First-principles data

DD-PBE0 on HSE06 geometries predicts that Be on Al's site next to Be on Al's site in wurtzite AlN (P63mc) (charge -1, spin 1/2, about Cs symmetry, nucleus: N with 1 Be at 1.77 Å and 2 Al at 1.88 Å, with the most spin) has an isotropic ¹⁴N hfcc of 20.9 MHz, a ¹⁴N dipolar HFCC A<sub>dip</sub> (A∥ = A<sub>iso</sub> + 2A_dip) of 35.5 MHz, a ¹⁴N quadrupole coupling constant e²qQ/h of 5.80 MHz and a net spin within the atom's Voronoi cell of 0.774 electrons.
DD-PBE0 on HSE06 geometries predicts that Zn substituting for Ga complexed with Al substituting for Ga in gallium nitride (charge 0, spin 1/2, about C1 symmetry, nucleus: N with 3 Ga at 1.91 to 1.95 Å and 1 Zn at 1.98 Å, 3.34 Å from the atom with the most spin) has an isotropic ¹⁴N hfcc of 1.53 MHz, a ¹⁴N dipolar HFCC A<sub>dip</sub> (A∥ = A<sub>iso</sub> + 2A_dip) of 2.90 MHz and a net spin within the atom's Voronoi cell of 0.053 electrons.